Simulation summary

Calculations on a Va_{In} (q = 0) center in Ga1 In1 P2 (P3m1) (cell size N_atoms = 36) with PBEsol (remark: doubtful) yield a net spin moment of the cell of 0.248 μB and a largest spin moment on one atom of 0.050 μB.

Calculations on In1 La1 Po2 (Amm2) with r2SCAN+rVV10+SOC yield a calculated smallest direct gap of 0.199 eV.

With r2SCAN, we obtain for a Zr_{Sc} (q = 0) center in Sc1 Zn2 Zr1 (Fm-3m) (cell size N_atoms = 32) a mean outward shift of the defect site's first shell of neighbours of 0.015 Å and a largest shift of a host atom of 0.015 Å.

Calculations on Bi1 S2 Sc4 Te1 (Pmmm) with r2SCAN yield a volume of 22.5 Å³ per atom.

Calculations on a 2D sheet of Pt1 S6 Sn2 (C2/m) (thickness of 2 layers) with r2SCAN+D3(BJ) yield an electron affinity of 4.87 eV.

With r2SCAN, we obtain for BaSrPt2Te2 (Imm2) an energy of formation of -1.26 eV per atom.

With PBEsol, we obtain for the (001) surface of Cs4CaF5 (I4/m) (9.0 Å film) a work function of 1.77 eV.

With r2SCAN, we obtain for TaVCrCo (I4/mmm) (remark: doubtful) a density of states within about 0.4 eV of the Fermi level of 0.633 states/eV per atom, a spin polarisation near the Fermi level of 67.64 %, a largest spin moment on one atom of 1.386 μB and an energy of mixing from Ta2CrCo and V2CrCo in the P4/mmm structure of -13.29 meV/atom.

With HLE16, we obtain for the (311) facet of fluorite neptunium dioxide (8.0 Å thin film) (remark: doubtful) a work function of 5.19 eV.

With revTPSS, we obtain for a P_{Sb} center in Sb1 Sr1 Y1 (I4/mmm) (25% P substitution) a density of states within about 0.4 eV of the Fermi level of 1.017 states/eV per atom.

Calculations on an In_{Pd} center in B1 Cu1 Pd3 Sr1 (P6/mmm) (1-in-18 replacement) with r2SCAN yield a density of states within about 0.4 eV of the Fermi level of 0.334 states/eV per atom.

Calculations on a Mn_{Co} center in Co1 Cr2 (I4/mmm) (1-in-9 replacement) with PBEsol (remark: doubtful) yield a net spin moment of the cell of 1.476 μB.

Calculations on a Fe_{In} center in In1 Si1 Te3 (P-31m) (1-in-6 replacement) with vdW-DF (remark: doubtful: the moment doesn't fit the electron count, so bands are partly filled on this k-mesh) yield a net spin moment of the cell of 3.75 μB and a largest spin moment on one atom of 3.183 μB.

With PBEsol, we obtain for the (001) facet of scheelite-type UGeO₄ (5.5 Å thin film) a mean distance to the nearest neighbour of 1.858 Å, a distance between the film's outermost nuclei of 4.436 Å and a shortest distance between two atoms of 1.767 Å.

With LDA, we obtain for a La_{Ba} center in Ba1 Cr1 S2 (P4/nmm) (1-in-8 replacement) a calculated gap between filled and empty levels of 0.000 eV.

Calculations on a Ge_{Sb} center in Au1 Sb1 Sn1 (F-43m) (1-in-8 replacement) with mBEEF yield a density of states within about 0.4 eV of the Fermi level of 0.395 states/eV per atom.

Calculations on Co6 Mn1 P4 (P-6m2) with PBEsol yield a density of states within about 0.4 eV of the Fermi level of 0.620 states/eV per atom, a spin polarisation near the Fermi level of -27.71 % and a largest spin moment on one atom of 3.539 μB.

Calculations on Hf1 N4 Ti7 Zn4 (C2/m) (near pair) with OFR2 (remark: doubtful: it includes the strain energy of another functional's geometry) yield an interaction energy of the pair (negative for attraction) of -0.038 eV.

With r2SCAN, we obtain for the (110) facet of Fe1 Ta1 Ti2 (P4/mmm) (12.6 Å thin film) a work function of 4.30 eV.

With PBEsol, we obtain for Cr2 Hf1 Mn6 Zr3 (R3m) a net moment of 0.33 μB per atom.

Calculations on Cu5 Ni2 Pt1 (I4/mmm) with BEEF-vdW (remark: doubtful: it includes the strain energy of another functional's geometry) yield an energy of formation of 0.00 eV per atom.

Calculations on the (100) surface of K2NaNbSe4 (I-42m) (4.0 Å film) with r2SCAN yield an electron affinity of 3.57 eV.

Calculations on a Va_{Ag} (q = 0) center in Heusler ScAg₂In (cell size N_atoms = 64) with PBEsol (remark: doubtful) yield a density of states within about 0.4 eV of the Fermi level of 0.457 states/eV per atom.

Calculations on Cu substituting for Pt in Y2PtSi3 (P6/mmm) (1 in 4) with TM yield a substitution energy of 1.57 eV.

Calculations on Ba1 I1 Sb1 Sr1 (R3m) with HSE06 yield a calculated band gap of 1.75 eV.

With MS0, we obtain for Ca1 In1 N1 (P4/nmm) a density of states within about 0.2 eV of the Fermi level of 0.118 states/eV per atom.

Calculations on Hf3 Ir1 Ru2 (P4/mmm) with rev-vdW-DF2 yield a density of states within about 0.2 eV of the Fermi level of 0.516 states/eV per atom.

With PBEsol, we obtain for ZrTi2Ni4Ge4 (Imm2) a density of states within about 0.4 eV of the Fermi level of 0.545 states/eV per atom and an energy of mixing from Zr3Ni4Ge4 and Ti3Ni4Ge4 in the Immm structure of 13.94 meV/atom.

Calculations on Mo substituting for Bi (site 2 of 3) in Sc3Bi2Se (C2/m) (1 in 12) with r2SCAN-L yield a density of states within about 0.4 eV of the Fermi level of 0.357 states/eV per atom.

With SG4, we obtain for the (11-20) facet of Br6 Cs1 Ge1 Sc1 (P312) (3.5 Å thin film) an electron affinity of 3.43 eV.

With r2SCAN, we obtain for an Inᵢ (q = 0) center in In1 Sr2 (P31m) (cell size N_atoms = 27) a largest shift of a host atom of 1.236 Å.

Calculations on Nb2Mn3Ge (P63/mmc) with r2SCAN yield a density of states within about 0.4 eV of the Fermi level of 0.844 states/eV per atom, a spin polarisation near the Fermi level of 0.38 % and a largest spin moment on one atom of 2.107 μB.